Calculated properties

| crystal | space group | system | theory | remark | result |
|---|---|---|---|---|---|
| Cs2SeN2 | R-3m | - | MACE-MPA-0 (machine-learned potential) | doubtful: it relaxed to a cell whose proportions differ from the given one's by over 8%; without LO-TO splitting | top optical phonon 2213 cm-1 |
| ordered In0.2Ga0.8As0.6Sb0.4 | R3m | - | hybrid DFT (HSE06) | - | volume 26 Å³/atom |
| PbCO2Cl | C2/m | - | DFT (r2SCAN) | - | computed band gap 3.3 eV |
| intermetallic MoNi2Ga | P4/mmm | same cell size and shape as MoNi2Al | BLYP | doubtful | mean Fermi velocity 3.254 10⁵ m/s |
| intermetallic Mg2CoSn | P63/mmc | ε_[11-20] = +1%, uniaxial | r2SCAN+rVV10 | - | volume 18 Å³/atom |
| Zr3Ga | Pm-3n | - | MACE-MPA-0 (machine-learned potential) | - | lowest optical phonon at the zone centre (negative if imaginary) 84.07 cm⁻¹ |
| rubidium barium thorium selenide (Rb2BaThSe4) | P2/m | - | DFT (PBEsol) | - | volume 35 Å³/atom |
| intermetallic Ti2Co3Al | R-3m | - | DFT (r2SCAN) | without LO-TO splitting | top optical phonon 516 cm-1 |
| Ca4MgTe2S3 | Imm2 | - | revTPSS | - | computed band gap 1.8 eV |
| Cu2SiS3 | Imm2 | same cell size and shape as Cu2GeS3 | DFT (r2SCAN) | without LO-TO splitting | top optical phonon 533 cm-1 |
| Ca2SnI6 | C2/m | - | rVV10 | - | lowest optical phonon at the zone centre (negative if imaginary) 25.58 cm⁻¹ |
| MoWO6 | Pma2 | - | DFT (r2SCAN) | doubtful: the cell and its end members may not have kept one structure | energy of mixing from WO3 and MoO3 in the Pbcm structure 4.079 meV/atom |
| BAl3N2As2 | Cm | - | MACE-MPA-0 (machine-learned potential) | - | shear modulus (Hill average) 46.51 GPa; Young's modulus (Hill average) 123.2 GPa; Poisson's ratio (Hill average) 0.324; longitudinal speed of sound in a polycrystal 6.782 km/s; transverse speed of sound in a polycrystal 3.461 km/s; elastic Debye temperature 474.4 K |
| NaLi4NBr2 | R-3m | - | vdW-DF-C09 | - | computed smallest direct gap 1.587 eV |
| intermetallic Ta2V3Nb | R-3m | - | DFT (PBEsol) | - | bulk modulus 206 GPa |
| calcium magnesium hydride (CaMg2H6) | P4/mmm | +2.4% (110) biaxial strain, out-of-plane dimension fixed | DFT (r2SCAN) | - | mean distance to the nearest neighbour 1.989 Å; shortest distance from H to its first shell of neighbours 1.849 Å; longest distance from H to its first shell of neighbours 2.138 Å |